* Bi diffusion in Rh (bulk): GGA-PBEsol (remark: the same calculation in r2SCAN missed its lab check) migration barrier of the Bi_Rh–V_Rh complex 2.11 eV